DFT results

1. Y3Cu3Sb4 (No. 220): r2SCAN+rVV10 magnetic moment 0.0 μ_B/atom
2. BaSc2Os (No. 129): r²SCAN magnetic moment 0.0 μ_B/atom
3. Zr4Mn3Fe3Co2 (No. 38): r²SCAN magnetic moment 1.2 μ_B/atom
4. Ti5TaC3 (C2/m): r²SCAN magnetic moment 0.0 μ_B/atom
5. Ba3SnTe5 (No. 173): r2SCAN+rVV10 (remark: the magnetic order is undecided) magnetic moment 0.0 μ_B/atom
6. BiScSiO5 (No. 14): r²SCAN magnetic moment 0.0 μ_B/atom
7. Ta2VB6 (No. 191): GGA-PBEsol magnetic moment 0.0 μ_B/atom
8. Zr4CN (I41md): r²SCAN magnetic moment 0.0 μ_B/atom
9. Mn23B6 (No. 225): r²SCAN (remark: the magnetic order is undecided) magnetic moment 0.2 μ_B/atom
10. Ni4Pd5 (No. 71): r²SCAN magnetic moment 0.6 μ_B/atom
11. Ta3S4 (No. 164): r2SCAN+rVV10 magnetic moment 0.0 μ_B/atom
12. RbNaLiAlAs2 (No. 57): HSE06+D3 magnetic moment 0.0 μ_B/atom